First-principles data

crystal & system & theory & remark & direction-averaged optical permittivity \\
\hline
tetragonal (P42/nmc) Hf0.5Zr0.5O2 with Gd on 6.25% of the cation sites and compensating vacancies on 1.56% of the O sites & clamped to the polar phase's (001) plane at -3% biaxial strain, in its own lowest orientation, one quasi-random Hf15Zr15Gd2O63 cell & GGA-PBEsol & not checked against measurements & 5.33 \\
vacancy-compensated monoclinic P21/c HfO$_{2}$ (12.5 cation% Al, 3.12% of O sites vacant) with the dopants in successively filled adjacent cation layers perpendicular to [010] of the polar phase & σ = 0, Hf$_{28}$Al$_{4}$O$_{62}$ supercell & LDA & not checked against measurements & 4.71 \\
charge-compensated Be-doped tetragonal ZrO$_{2}$ (P42/nmc) with Be on 3.12% of cation sites and vacancies on 1.56% of O sites & epitaxial constraint: polar phase (111), biaxial strain -2%, orientation of lowest energy for this phase, 1 SQS, Zr$_{31}$BeO$_{63}$ & LDA & not checked against measurements & 5.48 \\
polar orthorhombic (Pca21) ZrO2 with Gd on 18.8% of the cation sites and compensating vacancies on 4.69% of the O sites & stress-free, one quasi-random Zr26Gd6O61 cell & r2SCAN+rVV10 & not checked against measurements; the polar phase is strongly distorted; a more distorted form of the stress-free polar phase is lower & 4.85 \\
tetragonal ZrO$_{2}$ (P42/nmc) whose cation sites are 6.25% Gd and 6.25% Ga and whose O sites are 3.12% vacant for charge compensation & σ = 0, single SQS configuration, Zr$_{28}$Gd$_{2}$Ga$_{2}$O$_{62}$ & HSE & not checked against measurements & 4.61 \\
tetragonal (P42/nmc) ZrO2 with La on 3.12% of the cation sites and Ta on 3.12% of the cation sites & stress-free, one quasi-random Zr30LaTaO64 cell & LDA & not checked against measurements & 5.59 \\
P21/c-phase Hf$_{0.5}$Zr$_{0.5}$O$_{2}$ doped with tungsten (12.5% of cation sites), charge-balanced by cation vacancies (6.25% of cation sites) & σ = 0, single SQS configuration, Zr$_{14}$Hf$_{12}$W$_{4}$O$_{64}$ & HSE & not checked against measurements & 4.45 \\
Al/V co-substituted ZrO$_{2}$ (monoclinic, P21/c) with cation fractions of 6.25% and 6.25%, respectively & σ = 0, single SQS configuration, Zr$_{28}$Al$_{2}$V$_{2}$O$_{64}$ & HSE & not checked against measurements & 4.55 \\
polar orthorhombic (Pca21) HfO$_{2}$ with Ti on 18.8% of the cation sites & σ = 0, single SQS configuration, Hf$_{26}$Ti$_{6}$O$_{64}$ & r²SCAN & not checked against measurements & 5.06 \\
monoclinic (P21/c) HfO2 with Eu on 12.5% of the cation sites and compensating vacancies on 3.12% of the O sites & stress-free, one quasi-random Hf28Eu4O62 cell & GGA-PBEsol & not checked against measurements & 4.85 \\
tetragonal (P42/nmc) HfO2 with In on 12.5% of the cation sites and Ta on 12.5% of the cation sites & stress-free, one quasi-random Hf24In4Ta4O64 cell & r2SCAN+rVV10 & not checked against measurements; the tetragonal cell is distorted, and is tetragonal only on average & 4.78 \\
polar o-HfO$_{2}$ co-doped on the cation sublattice with Gd (12.5%) and Ta (12.5%) & σ = 0, single SQS configuration, Hf$_{24}$Gd$_{4}$Ta$_{4}$O$_{64}$ & GGA-PBEsol & not checked against measurements & 5.23 \\
polar o-ZrO$_{2}$ co-doped on the cation sublattice with Ga (3.12%) and Nb (3.12%) & σ = 0, single SQS configuration, Zr$_{30}$GaNbO$_{64}$ & r²SCAN & not checked against measurements & 5.06 \\
tetragonal (P42/nmc) ZrO2 with Yb on 12.5% of the cation sites and compensating vacancies on 3.12% of the O sites & stress-free, one quasi-random Zr28Yb4O62 cell & r²SCAN & not checked against measurements & 4.93 \\
tetragonal P42/nmc ZrO$_{2}$ with Ti substituting 6.25% of the cations & epitaxial constraint: polar phase (111), biaxial strain +1%, orientation of lowest energy for this phase, 1 SQS, Zr$_{30}$Ti$_{2}$O$_{64}$ & r2SCAN+rVV10 & not checked against measurements & 5.14 \\
Zn/W co-substituted ZrO$_{2}$ (monoclinic, P21/c) with cation fractions of 3.12% and 3.12%, respectively & σ = 0, single SQS configuration, Zr$_{30}$ZnWO$_{64}$ & GGA-PBEsol & not checked against measurements & 5.38 \\
Sc/P co-doped tetragonal Hf$_{0.5}$Zr$_{0.5}$O$_{2}$ (P42/nmc) with 3.12% Sc and 3.12% P on the cation sites & σ = 0, single SQS configuration, Hf$_{15}$Zr$_{15}$ScPO$_{64}$ & r²SCAN & not checked against measurements & 4.83 \\
Bi-substituted polar orthorhombic HfO$_{2}$ with Bi on 6.25% of cation sites and 1.56% of the O sites vacant to compensate it & σ = 0, single SQS configuration, Hf$_{30}$Bi$_{2}$O$_{63}$ & HSE & not checked against measurements & 4.51 \\
tetragonal ZrO$_{2}$ (P42/nmc) whose cation sites are 6.25% Gd and 3.12% Ge and whose O sites are 1.56% vacant for charge compensation & σ = 0, single SQS configuration, Zr$_{29}$Gd$_{2}$GeO$_{63}$ & LDA & not checked against measurements & 5.47 \\
tetragonal P42/nmc phase of ZrO$_{2}$ in which lanthanum replaces 6.25% of the cations, filling consecutive cation planes normal to the polar phase's b axis one at a time, and 1.56% of the oxygen atoms are removed for charge balance & σ = 0, Zr$_{30}$La$_{2}$O$_{63}$ supercell & r2SCAN+rVV10 & not checked against measurements; the tetragonal cell is distorted, and is tetragonal only on average & 5.06 \\
polar orthorhombic (Pca21) Hf0.5Zr0.5O2 with C on 6.25% of the cation sites & stress-free, one quasi-random Hf15Zr15C2O64 cell & GGA-PBEsol & not checked against measurements & 5.15 \\
tetragonal (P42/nmc) ZrO2 with La on 6.25% of the cation sites, Al on 6.25% of the cation sites and compensating vacancies on 3.12% of the O sites & stress-free, one quasi-random Zr28La2Al2O62 cell & HSE & not checked against measurements; the tetragonal cell is distorted, and is tetragonal only on average & 4.57 \\
La/Nb co-substituted ZrO$_{2}$ (monoclinic, P21/c) with cation fractions of 12.5% and 12.5%, respectively & σ = 0, single SQS configuration, Zr$_{24}$La$_{4}$Nb$_{4}$O$_{64}$ & LDA & not checked against measurements & 5.53 \\
In/Nb co-doped tetragonal ZrO$_{2}$ (P42/nmc) with 3.12% In and 3.12% Nb on the cation sites & σ = 0, single SQS configuration, Zr$_{30}$InNbO$_{64}$ & GGA-PBEsol & not checked against measurements & 5.60 \\